Simulation summary

NdCo4B (No. 191)
functional: r2SCAN
plasma energy: 3.10 eV
r.m.s. Fermi speed: 3.16 ×10⁵ m/s
ρ_0λ product: 18.8 ×10⁻¹⁶ Ω m²
lowest free-carrier plasma energy: 2.69 eV
highest plasma frequency ω_p in any direction: 3.78 eV
best-axis ρλ: 16.7 ×10⁻¹⁶ Ω m²

Mg2Pd5SnSi2 (P4/mbm)
functional: r2SCAN
plasma energy: 3.83 eV
r.m.s. Fermi speed: 5.46 ×10⁵ m/s
ρ_0λ product: 19.7 ×10⁻¹⁶ Ω m²
lowest free-carrier plasma energy: 3.41 eV
highest plasma frequency ω_p in any direction: 4.56 eV
best-axis ρλ: 15.4 ×10⁻¹⁶ Ω m²

Mg4NiIr (No. 123)
functional: r2SCAN
plasma energy: 4.65 eV
r.m.s. Fermi speed: 6.24 ×10⁵ m/s
ρ_0λ product: 16.2 ×10⁻¹⁶ Ω m²
lowest free-carrier plasma energy: 4.40 eV
highest plasma frequency ω_p in any direction: 5.11 eV
best-axis ρλ: 15.8 ×10⁻¹⁶ Ω m²

Ni4GeSb (No. 63)
functional: r2SCAN
plasma energy: 3.43 eV
r.m.s. Fermi speed: 3.11 ×10⁵ m/s
ρ_0λ product: 14.9 ×10⁻¹⁶ Ω m²
lowest free-carrier plasma energy: 2.84 eV
highest plasma frequency ω_p in any direction: 3.79 eV
best-axis ρλ: 11.3 ×10⁻¹⁶ Ω m²